First-principles data

r²SCAN predicts that the (110) surface of MnN (P4/mmm) (remark: on the first side of (110), O next to Mn, H to N) has an energy of dissociatively adsorbed H2O with adjacent fragments, using the r²SCAN functional of -0.25 eV.

r²SCAN predicts that a (0001)-oriented surface of Ti3Mg2N2 (P-3m1, #164) (remark: on (0001), next to Mg) has an energy of dissociatively adsorbed H2O with adjacent fragments, using the r²SCAN functional of -2.09 eV.

r²SCAN predicts that a (001)-oriented surface of Ir2CoMo (Cmcm, #63) (remark: on (001), O next to Mo, H to Co, Ir and Mo) has an energy of dissociatively adsorbed H2O with adjacent fragments, using the r²SCAN functional of -1.20 eV.

r²SCAN gives a (100)-oriented surface of RhSc2Y (Pnma, #62) (remark: on (100), O next to Sc and Y, H to Rh, Sc and Y) an energy of dissociatively adsorbed H2O with adjacent fragments, using the r²SCAN functional of -2.97 eV.

r²SCAN gives a (30-2)-oriented surface of Th3As5S (P2_1/c, #14) (remark: on (30−2), O next to Th, H to As) an energy of dissociatively adsorbed H2O with adjacent fragments, using the r²SCAN functional of -1.88 eV.

r²SCAN predicts that a (010)-oriented surface of Ta2SiB3 (Cmcm, #63) (remark: on the second side of (010), next to Si) has an energy of dissociatively adsorbed H2O with adjacent fragments, using the r²SCAN functional of -0.46 eV.

r²SCAN predicts that the (0001) surface of Ca2LaBi2OSe5 (P3m1) (remark: on the O side of (0001), O next to La, H to O) has an energy of dissociatively adsorbed H2O with adjacent fragments, using the r²SCAN functional of -1.14 eV.

r²SCAN gives the (001) surface of Ta4Zn (P21/m) (remark: on (001), next to Zn) an energy of dissociatively adsorbed H2O with adjacent fragments, using the r²SCAN functional of -0.74 eV.

r²SCAN gives a (001)-oriented surface of GaInHf3N2 (P2/m, #10) (remark: on (001), O next to Ga and In, H to Ga) an energy of dissociatively adsorbed H2O with adjacent fragments, using the r²SCAN functional of -0.61 eV.

r²SCAN gives a (101)-oriented surface of Zn3CuPt9Ni2Sc (Pmmm, #47) (remark: on the ScNiPt5Zn side of (101), O next to Sc, H to Pt) an energy of dissociatively adsorbed H2O with adjacent fragments, using the r²SCAN functional of -1.21 eV.